First-principles data

| formula | symmetry | case | method | remark | strain averaged over the two transverse directions [%] |
|---|---|---|---|---|---|
| SnGe$_2$Se$_2$Te | P3m1 | under uniaxial strain of +0.75% in the [11-20] direction | GGA-PBE | - | -0.249 |
| SrAgSF | P4/nmm | under uniaxial strain of -3.6% in the [001] direction | GGA-PBEsol | - | 1.175 |
| In2Ga6Se5S3 | P3m1 | +0.8% uniaxial strain along [11-20] | PBE+D3(BJ) | - | -0.192 |
| intermetallic Sc$_2$Ni$_2$Sn | P4/mbm | under uniaxial strain of -1.5% in the [001] direction | GGA-PBE | - | 0.533 |
| ordered Zn$_2$Ge$_{0.5}$Si$_{0.5}$O$_4$ | I-4 | under uniaxial strain of +0.75% in the [001] direction | GGA-PBEsol | - | -0.281 |
| Al2InGaO6 | R3 | +0.8% uniaxial strain along [11-20] | GGA-PBEsol | - | -0.227 |
| hexagonal close-packed nickel | - | under uniaxial strain of +1.6% in the [1-100] direction | GGA-PBEsol | - | -0.463 |
| Ta$_5$Ge$_3$ (tantalum germanide) | I4/mcm | under uniaxial strain of +1% in the [110] direction | GGA-PBE | - | -0.279 |
| intermetallic Ni$_3$Zn$_2$Al | P4/mmm | under uniaxial strain of +2.4% in the [110] direction | GGA-PBE | - | -1.141 |
| NbSiC$_2$ | P3m1 | under uniaxial strain of -1.2% in the [0001] direction | r²SCAN | - | 0.302 |
| ordered In$_{0.75}$Ga$_{0.25}$Te$_{0.5}$Se$_{0.5}$ | P3m1 | under uniaxial strain of +1% in the [1-100] direction | PBE+D3(BJ) | - | -0.245 |
| NaFeO$_2$ (sodium ferrite) | R-3m | under uniaxial strain of +1.6% in the [0001] direction | LDA | - | -0.347 |
| BiSb$_3$Te$_6$ | R3m | under uniaxial strain of -1% in the [1-100] direction | PBE+D3(BJ) | - | 0.326 |
| ordered Mg$_{0.5}$Zn$_{0.5}$O | P3m1 | under uniaxial strain of -0.75% in the [0001] direction | GGA-PBEsol | - | 0.239 |
| HfNbCrN$_3$ (hafnium niobium chromium nitride) | P3m1 | under uniaxial strain of +1% in the [0001] direction | GGA-PBEsol | - | -0.273 |
| NaHF$_2$ (sodium bifluoride) | R-3m | under uniaxial strain of -2.4% in the [0001] direction | GGA-PBEsol | - | 1.100 |
| B$_2$NAs | P-4m2 | under uniaxial strain of -1.5% in the [001] direction | GGA-PBE | - | 0.330 |
| ordered W$_{0.75}$Mo$_{0.25}$O$_3$ | I4mm | under uniaxial strain of -1.6% in the [110] direction | r²SCAN | - | 0.601 |
| ordered In$_{0.25}$Ga$_{0.5}$Sc$_{0.25}$N | P3m1 | under uniaxial strain of -1% in the [0001] direction | GGA-PBEsol | - | 0.281 |
| ordered In$_{0.75}$Ga$_{0.125}$Al$_{0.125}$N | P3m1 | under uniaxial strain of -3% in the [0001] direction | GGA-PBEsol | - | 0.846 |
| Li13Sn5 | P-3m1 | +1.6% uniaxial strain along [1-100] | r²SCAN | - | -0.228 |
| SrLaFe2O6 | P4/mmm | +1% uniaxial strain along [001] | GGA-PBEsol | - | -0.271 |
| ScBi2FeO6 | R3 | -0.75% uniaxial strain along [0001] | GGA-PBEsol | not the ground state | 0.129 |
| Hf2Ti2C3N | R3m | -1.6% uniaxial strain along [1-100] | GGA-PBE | - | 0.332 |
| SiGe | P3m1 | -1% uniaxial strain along [1-100] | GGA-PBE | - | 0.188 |
| intermetallic W$_6$PdZn | P4/mmm | under uniaxial strain of -1.6% in the [110] direction | GGA-PBE | - | 0.645 |
| ordered In$_{0.5}$Ga$_{0.5}$N | P3m1 | under uniaxial strain of -3% in the [11-20] direction | GGA-PBEsol | - | 0.804 |
| ordered GaTe$_{0.5}$Se$_{0.5}$ | P-6m2 | under uniaxial strain of +1.6% in the [1-100] direction | PBE+D3(BJ) | - | -0.361 |
| Li2CuN | P3m1 | +4.5% uniaxial strain along [11-20] | GGA-PBEsol | - | -0.820 |
| L1₁-ordered PtCu | - | under uniaxial strain of -1% in the [0001] direction | GGA-PBE | - | 0.253 |
| ordered Mg$_{0.75}$Zn$_{0.25}$O | R-3m | under uniaxial strain of +1% in the [0001] direction | GGA-PBE | doubtful | -0.173 |
| BaMoS$_4$ (barium molybdenum sulfide) | I4$_1$/a | under uniaxial strain of -1% in the [001] direction | r²SCAN | - | 0.340 |